At the rev-vdW-DF2 level, a sheet of WSe2 shows an electron affinity of 3.63 eV.
According to DFT-r2SCAN, a sheet of MgSn2O3 (uniaxial strain εxx = +2%, x ∥ shortest lattice vector) has an electron affinity of 2.44 eV.
According to DFT-HSE06, a sheet of WSSe (isotropic in-plane strain of -2%) (remark: doubtful: the step to a band edge, which was taken from another method's bands, may not hold here) has an electron affinity of 3.81 eV.
According to HSE06@PBE, a sheet of PbSO4 has an electron affinity of 2.86 eV.
According to HSEsol, a sheet of InI has an electron affinity of 2.57 eV.
According to BLYP+SOC, a sheet of GeSSe (in the unit cell of SnSSe) (remark: doubtful) has an electron affinity of 5.53 eV.
According to DFT-PBE, a sheet of BiSbSe3 (+2% uniaxial strain along a shortest lattice vector, other dimensions held) has an electron affinity of 5.20 eV.
According to DFT-r2SCAN, a sheet of HfSSe has an electron affinity of 5.09 eV.
According to revTPSS, a sheet of ordered In0.5Ga0.5S (remark: doubtful) has an electron affinity of 4.31 eV.
According to HSE06@PBE, a sheet of Hf3S5Te (isotropic in-plane strain of +1.5%) has an electron affinity of 4.49 eV.
At the PBE+D3(BJ) level, a sheet of GaS (+1% uniaxial strain in its plane, at right angles to a shortest lattice vector) shows an electron affinity of 3.74 eV.
According to rSCAN, a sheet of BiIn3Se3Te3 (remark: doubtful) has an electron affinity of 5.40 eV.
According to DFT-PBEsol, a sheet of MoS2 has an electron affinity of 4.11 eV.
According to DFT (LDA), a sheet of CdSn3O4 (+2% in-plane uniaxial strain perpendicular to the shortest lattice vector, other dimensions fixed) (remark: doubtful) has an electron affinity of 2.53 eV.
At the DFT-PBE level, a sheet of BiInSTe2 (remark: doubtful) shows an electron affinity of 4.91 eV.
At the RPBE level, a sheet of WMoSe3Te (remark: doubtful) shows an electron affinity of 3.86 eV.